Computed values

Compound	Space group	Case	Method	Result
AuMgPdY	F$\bar{4}$3m	(110) slab, 7.2 Å thin film	DFT-HSE06	electronic density of states near the Fermi level (within about 0.2 eV) 0.510 states/eV per atom
HfPd14Al	P4/mmm	neutral Pd vacancy (site 5 of 5), 32-atom cell, from the pure elements	DFT-PBEsol	defect formation energy 1.64 eV